Simulation summary

VO2F [C2/c], (10-1) surface plane by r2SCAN+U+rVV10 → surface energy γ 0.26 J/m^2
Y2Mg2Si2Te [P63/mmc], (10-12) surface by r2SCAN+rVV10 → surface energy γ 1.09 J/m^2
PbHg10RuSe4S8 [P1], (010) surface by r2SCAN+rVV10 (remark: may be polar) → surface energy γ 0.42 J/m^2
BiNb2S4 [C2], (001) surface plane by r2SCAN+rVV10 → surface energy γ 0.53 J/m^2
FeAl [R-3m], (02-21) surface by r2SCAN meta-GGA → surface energy γ 2.04 J/m^2
SnP [I4mm], (110) surface plane by r2SCAN meta-GGA → surface energy γ 0.50 J/m^2
Sc4Zr9S24 [C2/m], (001) surface by r2SCAN meta-GGA → surface energy γ 0.18 J/m^2
Ni2IrPt [R-3m], (0001) surface plane by r2SCAN meta-GGA → surface energy γ 1.91 J/m^2
Y3Ge5Br [Pmmn], (001) surface by r2SCAN+rVV10 → surface energy γ 0.23 J/m^2
PaV2Ge2C [P4/mmm], (001) surface plane by r2SCAN meta-GGA → surface energy γ 1.44 J/m^2
Li3CuGa2Al2Ge8N16 [Pm], (010) surface by r2SCAN meta-GGA → surface energy γ 2.39 J/m^2
Ba3Ge2S2 [P2/c], (11-1) surface plane by r2SCAN meta-GGA → surface energy γ 0.41 J/m^2